Within PBEsol, PtCuAl2 in Cmme is found to have a density of states within about 0.2 eV of the Fermi energy of 0.207 states/eV per atom, a modulus of rigidity (Hill average) of 74.93 GPa, an E_VRH of 195.6 GPa, a ν_H of 0.305, a longitudinal sound speed in the polycrystalline material of 5.307 km/s and a polycrystalline transverse sound velocity of 2.810 km/s.
rhombohedral Ti3N in #167 was studied in HSE06, where its density of states within about 0.2 eV of the Fermi energy equals 0.513 states/eV per atom.
Mg2In in P-62m (on the lattice of Mg2Ge) was studied in PBEsol, where its density of states within about 0.2 eV of the Fermi energy equals 0.455 states/eV per atom.
tetragonal zirconium(II) oxide in #129 was studied in PBEsol, where its density of states within about 0.2 eV of the Fermi energy equals 0.253 states/eV per atom and its average electron speed at the Fermi level equals 5.111 10⁵ m/s.
Within BEEF-vdW, YAg in Cmcm is found to have a density of states within about 0.2 eV of the Fermi energy of 1.013 states/eV per atom, an average electron speed at the Fermi level of 2.678 10⁵ m/s, a modulus of rigidity (Hill average) of 15.20 GPa, an E_VRH of 42.07 GPa, a ν_H of 0.384 and a longitudinal sound speed in the polycrystalline material of 3.526 km/s.
Within WC, trigonal barium silicide in #164 is found to have a density of states within about 0.2 eV of the Fermi energy of 0.371 states/eV per atom and an average electron speed at the Fermi level of 5.882 10⁵ m/s.
Within HSE06, HfTiAu2 in P4mm is found to have a density of states within about 0.2 eV of the Fermi energy of 0.405 states/eV per atom and an average electron speed at the Fermi level of 5.511 10⁵ m/s.
Within PBEsol, orthorhombic Mo4RhPt3 in #38 is found to have a density of states within about 0.2 eV of the Fermi energy of 0.614 states/eV per atom, a modulus of rigidity (Hill average) of 168.1 GPa, an E_VRH of 425.9 GPa, a ν_H of 0.267, a longitudinal sound speed in the polycrystalline material of 5.911 km/s and a polycrystalline transverse sound velocity of 3.333 km/s.
tetragonal Sr4PtAu in #123 was studied in HSE06, where its density of states within about 0.2 eV of the Fermi energy equals 0.390 states/eV per atom, its modulus of rigidity (Hill average) equals 9.93 GPa, its E_VRH equals 26.78 GPa, its elastic constant C11 equals 44.16 GPa, its elastic constant C12 equals 34.60 GPa and its elastic constant C13 equals 10.15 GPa.
trigonal ZrSn2Te6 in #162 was studied in optB88-vdW, where its density of states within about 0.2 eV of the Fermi energy equals 0.928 states/eV per atom.
Within HISS, Ti3Zn2Ga in P4/mmm (+1.5% biaxial strain in the (001) plane) is found to have a density of states within about 0.2 eV of the Fermi energy of 0.606 states/eV per atom, an E_strain of 3.684 meV per atom and an average in-plane stress (σ_xx + σ_yy)/2 (tensile > 0) of 1.995 GPa.
Within r²SCAN, tetragonal Ti3Ru in #123 is found to have a density of states within about 0.2 eV of the Fermi energy of 1.183 states/eV per atom, an average electron speed at the Fermi level of 2.860 10⁵ m/s, a Drude ħω_p (rms average over x, y and z) of 4.443 eV, a ħω_p,ab of 4.788 eV, a Drude ħω_p (c-axis component) of 3.658 eV and a direction-averaged resistivity scaling figure of merit (ρ_0λ) of 8.710 10⁻¹⁶ Ω m².